First-principles data

Calculations on a metal with a share of the trapped electrons at an O vacancy holding one H (charge -1; with two electrons trapped on metals) in amorphous In-Ga mixed oxide with a molar In-to-Ga ratio of 1:1 with LAK ΔSCF on r2SCAN geometries (remark: not checked against measurements; a learned potential made the glass; some sites may ionize in a larger cell; some sites aren't minima in HSE06; some sites include a lasting rearrangement of the glass; most sites are probably less stable than at charge +1) yield a 1σ width of the Ga 2p core-level shift (CLS) distribution for the 24 sites where that species is Ga of 0.32 eV and a 1σ width of the In 3d core-level shift (CLS) distribution for the 36 sites where that species is In of 0.29 eV.
Calculations on a metal with a share of the trapped electrons at interstitial H (charge -1; with two electrons trapped on metals) in non-crystalline In–Ga–Zn oxide with [In]:[Ga]:[Zn] = 3:1:1 with LAK ΔSCF on r2SCAN geometries (remark: not checked against measurements; a learned potential made the glass; most sites may ionize in a larger cell; most sites include a lasting rearrangement of the glass; most sites are probably less stable than at charge +1) yield a 1σ width of the Ga 2p core-level shift (CLS) distribution for the 9 sites where that species is Ga of 0.21 eV.
Calculations on a metal with a share of the trapped electrons at an O vacancy holding one H (charge -1; with two electrons trapped on metals) in non-crystalline In–Ga–Zn oxide with [In]:[Ga]:[Zn] = 4:2:3 with LAK ΔSCF on r2SCAN geometries (remark: not checked against measurements; a learned potential made the glass; most sites may ionize in a larger cell; some sites include a lasting rearrangement of the glass; most sites are probably less stable than at charge +1) yield a 1σ width of the Ga 2p core-level shift (CLS) distribution for the 5 sites where that species is Ga of 0.18 eV and a 1σ width of the In 3d core-level shift (CLS) distribution for the 27 sites where that species is In of 0.29 eV.
Calculations on the nearest metal to an H on metal at an O vacancy holding one H (charge -1; with two electrons trapped on metals) in amorphous In-Ga oxide (In:Ga = 1:2) with LAK ΔSCF on r2SCAN geometries (remark: not checked against measurements; a learned potential made the glass; some sites may ionize in a larger cell; some sites aren't minima in HSE06; some sites include a lasting rearrangement of the glass; most sites are probably less stable than at charge +1) yield a 1σ width of the Ga 2p core-level shift (CLS) distribution for the 21 sites where that species is Ga of 0.25 eV.
With LAK ΔSCF on r2SCAN geometries, we obtain for the nearest metal to an H on metal at interstitial H (charge -1) in amorphous In-Ga-Zn oxide (In:Ga:Zn = 3:1:2) (remark: not checked against measurements; a learned potential made the glass; some sites aren't minima in HSE06; some sites include a lasting rearrangement of the glass; most sites probably have a lower form) a 1σ width of the Ga 2p core-level shift (CLS) distribution for the 5 sites where that species is Ga of 0.21 eV and a 1σ width of the Zn 2p core-level shift (CLS) distribution for the 13 sites where that species is Zn of 0.23 eV.